Simulation summary

## PtAl2 (Fm-3m), fluorite-type structure, in shear on (110) along [1-10], other stresses relaxed
r2SCAN results
remark: this method missed its lab check; in r2SCAN an instability sets in before the peak; the crystal gives way abruptly
ideal shear strength τ_max (first peak of true stress vs. strain): 19.8 GPa